DFT results

HSEsol predicts that the (100) surface of Li2TlMnBr6 (space group P-1) (20.8 Å film) (remark: doubtful: the cells may differ in a second way, such as a distortion that only some of them made, so their differences needn't come from the stated change) has an IP of 6.67 eV.
HSEsol gives the (1 0 0) Ga1 Sc1 Y1 surface (space group P4/nmm) (film 8.5 angstroms in thickness) a work function of 2.84 eV.
OFR2 gives Sb substituting for Bi (site 2 of 2) in BaBiO3 (space group P-1) (1 in 6) a N(E) within ~0.4 eV of EF of 0.038 states/eV per atom.
PET-MAD-S 1.6+D3(BJ) (machine-learned potential) predicts that KNa2YCl6 (space group R-3) has an enthalpy of formation of -2.41 eV atom⁻¹.
N12 gives LiCaUF8 (space group I-4) a largest single-site spin moment (m_max) of 1.015 μ_B.
r2SCAN gives SrAc2S2H4 (space group I4/mmm) a conduction-band effective mass of 0.83 m₀.
MACE-MPA-0+D3(BJ) (machine-learned potential) gives an As dopant on a Ge site (As_Ge) (site 1 of 2) in Ge2 Sr1 (space group R-3m) (1/16 substitution) a substitutional energy of -0.41 eV.
HISS gives Al substituting for Mg (next to 3 Ca, 1 Mg and 12 Zn) in CaMg3Zn8 (space group Cm) (1 in 9) a N(E) within ~0.4 eV of EF of 0.251 states/eV per atom.